Relaxed structures from a DFT study of Fe on Te's site in free-standing monolayer 2H-MoTe2

They can include metastable forms and reference structures, such as a clean host or a free molecule. Learned potentials proposed many of the starting structures, and made any amorphous part.

A slab (FeMo36Te71, charge +1, net moment 3 μB), relaxed in HSE06:
108
Lattice="21.0747 0 0 -10.5374 18.2512 0 0 0 20" pbc="T T F"
Te 0 2.028 8.127
Te 3.514 2.044 8.195
Te 17.562 2.044 8.195
Te -1.77 5.064 8.195
Te 1.77 5.064 8.194
Te -8.792 17.228 8.192
Te 8.792 17.228 8.192
Te 7.025 2.038 8.274
Te 10.537 2.035 8.298
Te 14.05 2.038 8.275
Te 5.27 5.071 8.285
Te 8.783 5.074 8.29
Te 12.291 5.074 8.29
Te 15.805 5.071 8.285
Te -3.52 8.107 8.274
Te 0 8.107 8.275
Te 3.52 8.107 8.275
Te 7.03 8.112 8.29
Te 10.537 8.112 8.302
Te 14.045 8.112 8.29
Te -5.274 11.151 8.298
Te -1.76 11.153 8.278
Te 1.76 11.153 8.278
Te 5.274 11.151 8.298
Te 8.784 11.15 8.289
Te 12.291 11.15 8.29
Te -7.033 14.191 8.274
Te -3.516 14.194 8.277
Te 0 14.196 8.29
Te 3.515 14.194 8.277
Te 7.033 14.191 8.275
Te 10.537 14.195 8.285
Te -5.273 17.24 8.275
Te -1.756 17.242 8.278
Te 1.756 17.242 8.278
Te 5.273 17.24 8.275
Mo 0 0.052 9.944
Mo -1.708 3.015 9.948
Mo 1.708 3.015 9.947
Mo 3.449 0.037 10.005
Mo 17.626 0.037 10.005
Mo 5.233 3.026 10.049
Mo 15.842 3.026 10.05
Mo 0 6.011 10.006
Mo -3.48 6.061 10.049
Mo 3.479 6.061 10.049
Mo -8.785 15.25 10.049
Mo 8.784 15.25 10.049
Mo 7.02 0.015 10.06
Mo 14.054 0.015 10.06
Mo 8.766 3.05 10.078
Mo 12.309 3.05 10.078
Mo 7.026 6.085 10.077
Mo 10.537 6.079 10.085
Mo 14.048 6.085 10.077
Mo -1.767 9.115 10.06
Mo 1.767 9.116 10.06
Mo 5.268 9.109 10.078
Mo 8.777 9.129 10.085
Mo 12.298 9.129 10.085
Mo 15.807 9.11 10.078
Mo -3.509 12.171 10.072
Mo 0 12.154 10.068
Mo 3.509 12.171 10.072
Mo 7.039 12.177 10.078
Mo 10.537 12.167 10.077
Mo 14.036 12.177 10.077
Mo -5.283 15.207 10.059
Mo -1.768 15.217 10.068
Mo 1.768 15.217 10.068
Mo 5.283 15.206 10.059
Mo 0 18.248 10.072
Fe 0.002 2.017 11.647
Te 3.415 2.025 11.809
Te 17.66 2.025 11.809
Te -1.704 4.988 11.809
Te 1.704 4.987 11.809
Te 5.247 5.058 11.839
Te 15.827 5.058 11.839
Te 0 8.059 11.81
Te 0 14.196 11.846
Te 10.537 14.221 11.838
Te -8.827 17.325 11.808
Te -5.315 17.265 11.81
Te 5.315 17.265 11.81
Te 8.827 17.325 11.808
Te 6.993 2.032 11.853
Te 10.537 2.03 11.856
Te 14.081 2.032 11.853
Te 8.775 5.069 11.873
Te 12.3 5.069 11.873
Te -3.499 8.084 11.853
Te 3.499 8.083 11.853
Te 7.02 8.108 11.873
Te 10.537 8.112 11.871
Te 14.054 8.108 11.873
Te -1.756 11.141 11.856
Te 1.755 11.141 11.857
Te -5.27 11.154 11.855
Te 5.27 11.153 11.856
Te 8.783 11.16 11.873
Te 12.292 11.16 11.873
Te -7.043 14.222 11.853
Te -3.524 14.204 11.857
Te 3.524 14.203 11.857
Te 7.043 14.222 11.853
Te -1.768 17.244 11.856
Te 1.768 17.244 11.857

A slab (FeMo36Te71, net moment 6 μB), relaxed in HSE06:
108
Lattice="21.0747 0 0 -10.5374 18.2512 0 0 0 20" pbc="T T F"
Te -1.766 5.119 8.141
Te -8.745 17.208 8.149
Te 0.007 2.036 8.211
Te 3.558 2.007 8.166
Te 17.523 2.013 8.183
Te 1.762 5.115 8.173
Te 5.24 17.219 8.232
Te 8.752 17.216 8.196
Te 7.043 2.027 8.252
Te 10.536 2.029 8.275
Te 14.041 2.031 8.266
Te 5.263 5.067 8.273
Te 8.784 5.072 8.275
Te 12.293 5.073 8.28
Te 15.804 5.078 8.253
Te -3.52 8.11 8.277
Te 0.002 8.126 8.261
Te 3.521 8.127 8.251
Te 7.028 8.113 8.274
Te 10.536 8.113 8.285
Te 14.045 8.115 8.28
Te 12.294 11.15 8.28
Te -5.272 11.153 8.286
Te -1.76 11.159 8.267
Te 1.756 11.161 8.266
Te 5.27 11.152 8.276
Te 8.783 11.153 8.281
Te -7.028 14.19 8.275
Te -3.509 14.189 8.268
Te -0.003 14.193 8.273
Te 3.507 14.19 8.267
Te 7.022 14.185 8.259
Te 10.543 14.195 8.262
Te -5.256 17.231 8.265
Te -1.749 17.233 8.266
Te 1.748 17.234 8.265
Mo -1.801 3.12 9.908
Mo 1.829 3.073 9.914
Mo -10.486 18.192 9.918
Mo 3.473 0.007 10.003
Mo 7.038 0.01 10.046
Mo 5.258 3.001 10.025
Mo 15.829 3.05 10.027
Mo -3.481 6.04 10.032
Mo -0.023 6.05 10.001
Mo 3.475 6.097 10.025
Mo -1.755 9.131 10.049
Mo 1.771 9.129 10.046
Mo 5.27 15.215 10.044
Mo 8.782 15.22 10.029
Mo -8.79 15.258 10.035
Mo 3.518 18.241 10.043
Mo 6.996 18.247 10.002
Mo 8.776 3.043 10.06
Mo 12.294 3.041 10.062
Mo 7.028 6.085 10.056
Mo 10.537 6.083 10.069
Mo 14.062 6.083 10.061
Mo 5.266 9.12 10.06
Mo 8.778 9.127 10.069
Mo 12.291 9.125 10.073
Mo 15.8 9.119 10.068
Mo -3.508 12.169 10.065
Mo -0.003 12.163 10.059
Mo 3.51 12.168 10.058
Mo 7.023 12.172 10.062
Mo 10.543 12.175 10.062
Mo 14.041 12.168 10.069
Mo -5.265 15.202 10.051
Mo -1.76 15.208 10.059
Mo 1.755 15.21 10.056
Mo 0.002 18.249 10.059
Fe -0.017 2.052 11.499
Te 3.445 2.024 11.797
Te 7.006 2.028 11.839
Te 10.535 2.026 11.847
Te 14.077 2.027 11.824
Te 17.637 2.02 11.778
Te -1.706 5.002 11.828
Te 1.718 5.01 11.789
Te 5.237 5.051 11.8
Te 15.833 5.057 11.831
Te -3.497 8.078 11.827
Te 0.006 8.081 11.804
Te 3.503 8.095 11.84
Te 1.756 11.147 11.844
Te 5.266 11.152 11.846
Te -7.044 14.223 11.832
Te -0.001 14.194 11.843
Te 3.518 14.199 11.839
Te 7.035 14.216 11.833
Te 10.538 14.228 11.826
Te -1.76 17.239 11.844
Te 1.762 17.239 11.842
Te 5.275 17.239 11.826
Te -8.811 17.315 11.83
Te -5.292 17.257 11.802
Te 8.81 17.306 11.771
Te 8.772 5.067 11.851
Te 12.301 5.067 11.85
Te 7.017 8.105 11.852
Te 10.533 8.111 11.858
Te 14.052 8.106 11.858
Te -1.754 11.146 11.85
Te -5.268 11.154 11.851
Te 8.781 11.163 11.85
Te 12.29 11.159 11.859
Te -3.517 14.199 11.85

A slab (FeMo36Te71, net moment 2 μB), relaxed in HSE06:
108
Lattice="21.0747 0 0 -10.5374 18.2512 0 0 0 20" pbc="T T F"
Te -1.773 5.119 8.144
Te -8.747 17.198 8.144
Te -0.027 2.013 8.155
Te 3.502 2.035 8.196
Te 17.539 2.03 8.181
Te 1.757 5.057 8.198
Te -3.52 8.127 8.247
Te -7.015 14.181 8.247
Te 8.771 17.218 8.182
Te 7.019 2.034 8.262
Te 10.532 2.033 8.283
Te 14.043 2.034 8.258
Te 5.26 5.065 8.276
Te 8.775 5.071 8.277
Te 12.287 5.072 8.273
Te 15.803 5.073 8.264
Te 0.004 8.121 8.255
Te 3.515 8.103 8.262
Te 7.022 8.106 8.278
Te 10.532 8.109 8.285
Te 14.044 8.114 8.266
Te 5.271 11.147 8.283
Te 8.779 11.147 8.274
Te 12.292 11.148 8.266
Te -5.269 11.154 8.271
Te -1.753 11.161 8.255
Te 1.762 11.157 8.261
Te -3.504 14.194 8.255
Te 0.005 14.198 8.272
Te 3.515 14.193 8.265
Te 7.028 14.187 8.26
Te 10.538 14.192 8.264
Te -5.258 17.235 8.254
Te -1.75 17.24 8.261
Te 1.755 17.24 8.264
Te 5.263 17.234 8.256
Mo -1.764 3.111 9.905
Mo -10.48 18.213 9.906
Mo 3.471 0.012 9.992
Mo 7.029 0.007 10.043
Mo 14.05 0.009 10.046
Mo 17.591 0.018 10
Mo 1.702 3.008 9.957
Mo 5.232 3.02 10.038
Mo 15.826 3.029 10.028
Mo -0.01 6.042 9.993
Mo -3.478 6.088 10.018
Mo 3.475 6.063 10.039
Mo -1.765 9.131 10.036
Mo 1.765 9.126 10.044
Mo -3.504 12.172 10.049
Mo -8.761 15.237 10.018
Mo -5.269 15.199 10.036
Mo 5.277 15.206 10.046
Mo 8.78 15.235 10.029
Mo 8.763 3.046 10.063
Mo 12.302 3.047 10.06
Mo 7.019 6.08 10.065
Mo 10.533 6.077 10.068
Mo 14.047 6.09 10.053
Mo 5.263 9.108 10.064
Mo 8.773 9.126 10.068
Mo 12.297 9.128 10.062
Mo 15.806 9.118 10.052
Mo 0.003 12.161 10.051
Mo 3.508 12.17 10.058
Mo 7.033 12.173 10.061
Mo 10.541 12.162 10.054
Mo 14.043 12.171 10.052
Mo -1.761 15.215 10.05
Mo 1.767 15.216 10.054
Mo 0 18.246 10.057
Fe -0.112 1.96 11.566
Te 3.411 2.01 11.795
Te 6.991 2.025 11.838
Te 10.534 2.028 11.84
Te 14.077 2.033 11.835
Te 17.653 2.041 11.781
Te -1.719 5.028 11.8
Te 1.691 4.989 11.795
Te 5.237 5.051 11.826
Te 15.833 5.067 11.806
Te -3.501 8.096 11.826
Te -0.003 8.077 11.794
Te 3.493 8.084 11.838
Te 10.537 8.111 11.849
Te 14.055 8.11 11.847
Te -1.754 11.147 11.836
Te 1.755 11.146 11.841
Te -5.266 11.155 11.832
Te 5.268 11.151 11.841
Te 12.295 11.159 11.848
Te -7.032 14.213 11.826
Te -3.517 14.2 11.836
Te 0.002 14.196 11.832
Te 3.522 14.202 11.842
Te 7.043 14.218 11.835
Te 10.549 14.221 11.807
Te -1.764 17.24 11.841
Te 1.766 17.243 11.842
Te -8.797 17.291 11.799
Te -5.3 17.252 11.794
Te 5.301 17.256 11.807
Te 8.838 17.313 11.781
Te 8.771 5.066 11.856
Te 12.301 5.07 11.85
Te 7.016 8.104 11.856
Te 8.785 11.16 11.851

A slab (FeMo36Te71, charge +2, net moment 2 μB), relaxed in HSE06:
108
Lattice="21.0747 0 0 -10.5374 18.2512 0 0 0 20" pbc="T T F"
Te 0.002 2.027 8.127
Te 3.51 2.044 8.188
Te 17.566 2.047 8.196
Te -1.771 5.059 8.197
Te 1.768 5.066 8.194
Te -8.794 17.232 8.186
Te 8.79 17.229 8.192
Te 7.022 2.04 8.269
Te 10.538 2.034 8.293
Te 14.052 2.038 8.276
Te 5.268 5.067 8.282
Te 8.782 5.073 8.286
Te 12.294 5.076 8.287
Te 15.809 5.068 8.277
Te -3.519 8.105 8.277
Te 0.001 8.104 8.266
Te 3.518 8.106 8.268
Te 7.027 8.113 8.288
Te 10.539 8.111 8.295
Te 14.045 8.109 8.287
Te 5.276 11.149 8.286
Te -5.274 11.15 8.292
Te -1.762 11.15 8.272
Te 1.759 11.152 8.278
Te 8.781 11.151 8.287
Te 12.292 11.152 8.286
Te -7.036 14.192 8.268
Te -3.516 14.194 8.274
Te 0 14.196 8.282
Te 3.515 14.195 8.278
Te 7.033 14.194 8.267
Te 10.54 14.197 8.281
Te -5.276 17.242 8.277
Te -1.757 17.242 8.273
Te 1.756 17.245 8.271
Te 5.276 17.241 8.267
Mo 0.001 0.048 9.944
Mo 1.713 3.016 9.947
Mo 3.442 0.041 10.005
Mo 17.62 0.039 10.005
Mo -1.702 3.011 9.954
Mo 5.227 3.019 10.048
Mo 15.844 3.03 10.05
Mo -0.004 6.017 10.007
Mo 3.484 6.064 10.048
Mo 8.783 15.246 10.047
Mo -8.781 15.257 10.047
Mo 7.024 0.022 10.058
Mo 14.058 0.007 10.058
Mo 8.767 3.047 10.075
Mo 12.304 3.053 10.076
Mo -3.484 6.057 10.05
Mo 7.025 6.084 10.075
Mo 10.536 6.08 10.083
Mo 14.057 6.08 10.077
Mo -1.756 9.115 10.058
Mo 1.763 9.11 10.057
Mo 5.261 9.114 10.075
Mo 8.782 9.126 10.082
Mo 12.296 9.13 10.083
Mo 15.803 9.112 10.076
Mo -3.509 12.171 10.07
Mo -0.008 12.157 10.066
Mo 3.519 12.164 10.069
Mo 7.031 12.182 10.074
Mo 10.537 12.167 10.074
Mo 14.04 12.179 10.075
Mo -5.288 15.2 10.058
Mo -1.763 15.215 10.066
Mo 1.761 15.223 10.066
Mo 5.287 15.21 10.056
Mo 0 18.245 10.07
Fe 0.015 2.015 11.658
Te 3.411 2.024 11.815
Te 14.081 2.03 11.85
Te 17.661 2.025 11.813
Te -1.704 4.987 11.812
Te 1.704 4.991 11.807
Te 5.247 5.055 11.839
Te 15.83 5.056 11.847
Te -3.498 8.084 11.85
Te 0.002 8.058 11.816
Te 0 14.196 11.849
Te 10.539 14.222 11.837
Te -8.828 17.328 11.813
Te -5.317 17.265 11.805
Te 5.316 17.263 11.814
Te 8.824 17.323 11.806
Te 6.992 2.034 11.855
Te 10.537 2.028 11.856
Te 8.774 5.068 11.872
Te 12.301 5.07 11.873
Te 3.497 8.083 11.855
Te 7.018 8.109 11.869
Te 10.538 8.111 11.873
Te 14.053 8.106 11.873
Te -1.757 11.139 11.858
Te 1.755 11.141 11.851
Te -5.269 11.154 11.857
Te 5.272 11.152 11.861
Te 8.78 11.161 11.869
Te 12.293 11.162 11.872
Te -7.046 14.222 11.855
Te -3.524 14.204 11.856
Te 3.523 14.204 11.85
Te 7.043 14.223 11.855
Te -1.769 17.244 11.857
Te 1.769 17.246 11.859

A slab (FeMo36Te71, charge -1, net moment 5 μB), relaxed in r2SCAN+rVV10:
108
Lattice="21.2375 0 0 -10.6187 18.3922 0 0 0 20" pbc="T T F"
Te 3.585 2.026 8.149
Te 1.777 5.158 8.15
Te -8.81 17.341 8.148
Te 8.811 17.341 8.148
Te 0.001 2.044 8.247
Te 7.096 2.041 8.239
Te 14.142 2.041 8.24
Te 17.653 2.026 8.151
Te -1.777 5.157 8.151
Te -3.545 8.19 8.24
Te 3.545 8.191 8.24
Te -1.769 11.249 8.248
Te 1.77 11.249 8.248
Te -7.067 14.293 8.238
Te -3.531 14.301 8.248
Te 3.532 14.301 8.248
Te 7.069 14.293 8.238
Te -1.761 17.366 8.248
Te 1.762 17.366 8.249
Te 10.619 2.043 8.271
Te 5.302 5.106 8.263
Te 8.849 5.109 8.26
Te 12.388 5.109 8.26
Te 15.935 5.105 8.264
Te 0 8.193 8.251
Te 7.079 8.176 8.26
Te 10.619 8.175 8.277
Te 14.158 8.175 8.26
Te -5.308 11.24 8.27
Te 5.308 11.241 8.27
Te 8.848 11.24 8.259
Te 12.39 11.239 8.259
Te 0 14.305 8.264
Te 10.619 14.313 8.262
Te -5.293 17.362 8.25
Te 5.294 17.362 8.25
Mo 1.865 3.121 9.915
Mo 19.375 3.12 9.916
Mo 10.62 18.283 9.914
Mo 3.514 0.015 9.992
Mo 7.098 0.006 10.038
Mo 14.141 0.006 10.039
Mo 17.724 0.014 9.992
Mo 5.3 3.023 10.019
Mo 15.938 3.023 10.02
Mo -3.498 6.143 10.021
Mo 0 6.102 9.993
Mo 3.497 6.144 10.02
Mo 7.083 6.134 10.05
Mo -1.783 9.209 10.039
Mo 1.783 9.21 10.039
Mo 10.619 12.258 10.048
Mo -5.304 15.309 10.038
Mo 5.305 15.309 10.038
Mo -8.816 15.357 10.018
Mo 8.818 15.357 10.018
Mo 8.839 3.067 10.054
Mo 12.398 3.067 10.054
Mo 10.619 6.121 10.06
Mo 14.155 6.133 10.05
Mo -5.306 9.187 10.054
Mo 5.305 9.188 10.054
Mo 8.84 9.202 10.06
Mo 12.398 9.202 10.06
Mo -7.085 12.27 10.053
Mo -3.527 12.269 10.052
Mo 0 12.255 10.05
Mo 3.528 12.269 10.052
Mo 7.086 12.27 10.053
Mo -1.775 15.33 10.05
Mo 1.776 15.331 10.05
Mo 0 18.379 10.053
Fe 0.002 2.043 11.274
Te 3.47 2.038 11.8
Te 7.059 2.04 11.839
Te 10.619 2.041 11.839
Te 14.179 2.04 11.84
Te 17.768 2.037 11.8
Te -1.729 5.051 11.801
Te 1.729 5.051 11.8
Te 5.275 5.09 11.799
Te 15.962 5.089 11.8
Te 0 8.148 11.796
Te -3.526 8.159 11.84
Te 3.526 8.159 11.839
Te 10.619 8.175 11.845
Te -5.307 11.242 11.838
Te -1.767 11.236 11.847
Te 1.768 11.236 11.847
Te 5.307 11.242 11.838
Te -7.085 14.325 11.838
Te -3.542 14.31 11.847
Te 0 14.305 11.837
Te 3.543 14.31 11.847
Te 7.087 14.326 11.838
Te 10.62 14.345 11.797
Te -8.878 17.435 11.799
Te -5.332 17.384 11.795
Te -1.775 17.371 11.847
Te 1.775 17.371 11.847
Te 5.333 17.384 11.796
Te 8.88 17.435 11.799
Te 8.839 5.106 11.852
Te 12.398 5.105 11.852
Te 7.071 8.169 11.852
Te 14.166 8.169 11.852
Te 8.851 11.251 11.851
Te 12.387 11.251 11.851

A slab (FeMo36Te71, charge -1, net moment 3 μB), relaxed in r2SCAN+rVV10:
108
Lattice="21.2375 0 0 -10.6187 18.3922 0 0 0 20" pbc="T T F"
Te -1.802 5.265 8.097
Te -8.725 17.263 8.091
Te 17.663 2.058 8.198
Te -3.554 8.243 8.248
Te -7.026 14.257 8.247
Te 8.848 17.342 8.203
Te -0.084 1.997 8.252
Te 3.479 2.031 8.267
Te 7.051 2.043 8.304
Te 10.603 2.049 8.324
Te 14.148 2.056 8.29
Te 1.73 5.062 8.268
Te 5.26 5.081 8.33
Te 8.814 5.099 8.322
Te 12.363 5.107 8.302
Te 15.916 5.127 8.277
Te 0.008 8.216 8.275
Te 3.525 8.151 8.306
Te 7.052 8.151 8.323
Te 10.593 8.161 8.317
Te 14.143 8.181 8.283
Te -5.294 11.248 8.281
Te 5.307 11.225 8.325
Te 8.835 11.221 8.303
Te 12.386 11.224 8.283
Te -1.749 11.271 8.276
Te 1.787 11.254 8.3
Te -3.5 14.305 8.275
Te 0.028 14.32 8.307
Te 3.558 14.312 8.306
Te 7.087 14.294 8.291
Te 10.628 14.289 8.278
Te -5.266 17.354 8.272
Te -1.747 17.377 8.298
Te 1.785 17.382 8.305
Te 5.327 17.382 8.297
Mo -1.866 3.303 9.902
Mo -10.445 18.195 9.901
Mo 17.746 0.036 10.041
Mo 1.641 2.989 10.041
Mo -0.062 6.133 10.018
Mo -3.518 6.198 10.019
Mo -8.778 15.314 10.017
Mo -7.104 18.334 10.015
Mo 14.175 0.019 10.089
Mo 5.248 3.016 10.093
Mo 8.815 3.059 10.113
Mo 12.391 3.071 10.101
Mo 15.948 3.064 10.053
Mo 3.466 6.102 10.094
Mo 7.043 6.111 10.119
Mo 10.597 6.116 10.108
Mo 14.142 6.145 10.075
Mo -5.316 9.209 10.071
Mo -1.782 9.231 10.061
Mo 1.775 9.21 10.089
Mo 5.287 9.171 10.114
Mo 8.825 9.187 10.109
Mo 12.382 9.194 10.088
Mo -7.071 12.249 10.071
Mo 10.623 12.243 10.076
Mo -3.519 12.273 10.078
Mo 0.013 12.269 10.092
Mo 3.543 12.273 10.106
Mo 7.086 12.264 10.102
Mo -5.282 15.298 10.059
Mo -1.756 15.333 10.091
Mo 1.796 15.342 10.101
Mo 5.336 15.334 10.09
Mo 8.859 15.35 10.053
Mo -3.524 18.389 10.087
Mo 0.012 18.388 10.104
Fe -0.449 1.78 11.155
Te 3.39 1.971 11.84
Te 17.82 2.106 11.816
Te 1.635 5.012 11.841
Te -1.779 5.147 11.841
Te 15.961 5.131 11.821
Te -0.018 8.164 11.836
Te 10.656 14.326 11.821
Te -8.814 17.342 11.843
Te -5.324 17.358 11.834
Te 8.968 17.457 11.81
Te 7.028 2.025 11.895
Te 10.614 2.046 11.891
Te 14.199 2.064 11.878
Te 5.235 5.065 11.885
Te 8.821 5.097 11.908
Te 12.393 5.114 11.89
Te 3.499 8.139 11.897
Te -3.539 8.193 11.855
Te 7.055 8.157 11.909
Te 10.611 8.171 11.889
Te 14.161 8.179 11.875
Te -5.299 11.246 11.867
Te -1.762 11.247 11.878
Te 1.773 11.243 11.894
Te 5.31 11.236 11.893
Te 8.856 11.244 11.891
Te 12.393 11.241 11.875
Te -7.061 14.296 11.853
Te -3.528 14.307 11.877
Te 0.017 14.315 11.884
Te 3.569 14.324 11.894
Te 7.119 14.335 11.879
Te -1.765 17.371 11.892
Te 1.799 17.387 11.894
Te 5.371 17.408 11.854

A slab (FeMo36Te71, charge -1, net moment 1 μB), relaxed in r2SCAN+rVV10:
108
Lattice="21.2375 0 0 -10.6187 18.3922 0 0 0 20" pbc="T T F"
Te -1.797 5.258 8.088
Te -8.733 17.274 8.089
Te -0.089 1.992 8.203
Te 17.659 2.046 8.202
Te -3.551 8.239 8.241
Te -7.029 14.263 8.241
Te 8.831 17.336 8.202
Te 3.47 2.045 8.263
Te 7.05 2.048 8.309
Te 10.606 2.049 8.331
Te 14.154 2.052 8.307
Te 1.736 5.048 8.264
Te 5.267 5.085 8.328
Te 8.818 5.1 8.325
Te 12.366 5.104 8.306
Te 15.918 5.115 8.282
Te 3.528 8.147 8.31
Te 0.013 8.203 8.277
Te 7.055 8.153 8.326
Te 10.594 8.161 8.317
Te 14.144 8.177 8.282
Te -5.295 11.248 8.276
Te 5.307 11.226 8.332
Te 8.832 11.223 8.307
Te 12.383 11.227 8.282
Te -1.747 11.269 8.273
Te 1.788 11.251 8.303
Te -3.503 14.31 8.273
Te 0.027 14.32 8.31
Te 3.556 14.312 8.317
Te 7.084 14.298 8.308
Te 10.619 14.294 8.283
Te -5.278 17.367 8.277
Te -1.751 17.381 8.302
Te 1.784 17.381 8.317
Te 5.324 17.379 8.32
Mo -1.848 3.259 9.894
Mo -10.491 18.227 9.894
Mo 1.623 2.98 10.026
Mo -0.043 6.111 10.017
Mo -3.518 6.194 10.013
Mo -8.783 15.314 10.014
Mo -7.117 18.365 10.017
Mo 7.089 0.002 10.089
Mo 14.17 0.016 10.107
Mo 17.75 0.03 10.072
Mo 5.243 3.025 10.094
Mo 8.815 3.061 10.117
Mo 12.393 3.073 10.11
Mo 15.964 3.06 10.064
Mo 3.471 6.093 10.095
Mo 7.047 6.112 10.121
Mo 10.6 6.118 10.111
Mo 14.145 6.141 10.076
Mo -5.313 9.207 10.065
Mo -1.78 9.226 10.056
Mo 1.776 9.204 10.09
Mo 5.288 9.17 10.118
Mo 8.828 9.188 10.112
Mo 12.384 9.194 10.086
Mo 10.62 12.246 10.077
Mo -7.071 12.254 10.065
Mo -3.52 12.273 10.071
Mo 0.012 12.267 10.092
Mo 3.54 12.27 10.113
Mo 7.087 12.262 10.111
Mo -5.289 15.303 10.056
Mo -1.759 15.335 10.091
Mo 1.791 15.339 10.111
Mo 5.328 15.33 10.108
Mo 8.862 15.362 10.065
Mo 0.008 18.389 10.112
Fe -0.739 1.618 11.135
Te 3.373 1.992 11.843
Te 1.641 4.99 11.842
Te -1.779 5.134 11.821
Te 15.967 5.133 11.825
Te -3.537 8.19 11.849
Te -0.018 8.15 11.831
Te -7.064 14.3 11.85
Te 10.659 14.328 11.825
Te -8.832 17.351 11.821
Te -5.339 17.367 11.831
Te 7.022 2.03 11.896
Te 10.613 2.047 11.898
Te 14.203 2.067 11.888
Te 17.826 2.087 11.869
Te 5.239 5.069 11.889
Te 8.824 5.099 11.912
Te 12.396 5.117 11.896
Te 3.499 8.132 11.897
Te 7.058 8.158 11.912
Te 10.615 8.173 11.891
Te 14.165 8.18 11.871
Te -5.3 11.246 11.859
Te -1.766 11.243 11.873
Te 1.768 11.236 11.895
Te 5.309 11.233 11.899
Te 8.86 11.243 11.896
Te 12.396 11.243 11.871
Te -3.534 14.307 11.873
Te 0.009 14.31 11.887
Te 3.56 14.316 11.907
Te 7.122 14.333 11.888
Te -1.774 17.371 11.895
Te 1.789 17.383 11.907
Te 5.359 17.4 11.872
Te 8.95 17.462 11.871

A slab (FeMo36Te71, charge -1, net moment 3 μB), relaxed in HSE06:
108
Lattice="21.0747 0 0 -10.5374 18.2512 0 0 0 20" pbc="T T F"
Te -1.788 5.204 8.117
Te -8.675 17.141 8.115
Te 17.525 2.035 8.213
Te -3.528 8.17 8.245
Te -6.981 14.153 8.247
Te 8.773 17.211 8.221
Te -0.076 1.985 8.277
Te 3.465 2.015 8.254
Te 7 2.027 8.295
Te 10.523 2.032 8.316
Te 14.038 2.035 8.287
Te 1.723 5.031 8.254
Te 5.227 5.046 8.32
Te 8.751 5.061 8.31
Te 12.272 5.067 8.296
Te 15.798 5.081 8.286
Te 0.004 8.146 8.273
Te 3.5 8.09 8.296
Te 7.002 8.091 8.311
Te 10.515 8.1 8.31
Te 14.034 8.116 8.278
Te 5.266 11.141 8.318
Te 8.768 11.14 8.298
Te 12.288 11.141 8.279
Te -5.259 11.159 8.279
Te -1.741 11.18 8.267
Te 1.77 11.165 8.288
Te -3.48 14.194 8.267
Te 0.022 14.207 8.298
Te 3.526 14.2 8.299
Te 7.028 14.186 8.289
Te 10.543 14.187 8.289
Te -5.233 17.221 8.272
Te -1.738 17.242 8.288
Te 1.766 17.245 8.298
Te 5.279 17.244 8.299
Mo -1.854 3.262 9.919
Mo -10.379 18.065 9.921
Mo 17.593 0.026 10.045
Mo 1.664 2.984 10.023
Mo -0.051 6.08 10.014
Mo -3.487 6.15 10.019
Mo -1.774 9.159 10.048
Mo -8.709 15.2 10.022
Mo -5.246 15.177 10.049
Mo -7.047 18.205 10.013
Mo 14.055 0.015 10.081
Mo 5.215 2.997 10.078
Mo 8.748 3.038 10.095
Mo 12.295 3.047 10.088
Mo 15.815 3.03 10.051
Mo 3.446 6.058 10.078
Mo 6.996 6.067 10.1
Mo 10.518 6.068 10.093
Mo 14.031 6.097 10.066
Mo 1.762 9.138 10.072
Mo 5.249 9.1 10.096
Mo 8.757 9.118 10.093
Mo 12.289 9.125 10.076
Mo 15.799 9.133 10.06
Mo 10.54 12.148 10.069
Mo -3.493 12.177 10.062
Mo 0.01 12.17 10.074
Mo 3.51 12.176 10.09
Mo 7.031 12.17 10.09
Mo 14.053 12.157 10.061
Mo -1.748 15.214 10.074
Mo 1.777 15.221 10.086
Mo 5.286 15.208 10.082
Mo 8.777 15.227 10.054
Mo -3.497 18.249 10.072
Mo 0.006 18.244 10.089
Fe -0.37 1.815 11.304
Te 3.385 1.965 11.827
Te 17.658 2.081 11.815
Te 1.639 4.986 11.826
Te -1.761 5.108 11.836
Te 15.835 5.089 11.806
Te -3.513 8.132 11.841
Te -0.018 8.103 11.814
Te -5.26 11.157 11.844
Te -7.005 14.184 11.842
Te 10.569 14.215 11.809
Te -8.742 17.214 11.84
Te -5.28 17.225 11.816
Te 5.311 17.264 11.843
Te 8.878 17.307 11.81
Te 6.98 2.011 11.872
Te 10.529 2.029 11.868
Te 14.077 2.042 11.866
Te 5.205 5.033 11.86
Te 8.756 5.059 11.884
Te 12.296 5.074 11.871
Te 3.475 8.08 11.872
Te 7.003 8.096 11.885
Te 10.53 8.108 11.866
Te 14.051 8.116 11.857
Te 5.266 11.147 11.869
Te -1.751 11.16 11.855
Te 1.755 11.154 11.87
Te 8.786 11.155 11.873
Te 12.298 11.154 11.859
Te -3.502 14.194 11.856
Te 0.01 14.2 11.859
Te 3.531 14.206 11.875
Te 7.052 14.216 11.869
Te -1.755 17.235 11.869
Te 1.774 17.247 11.875
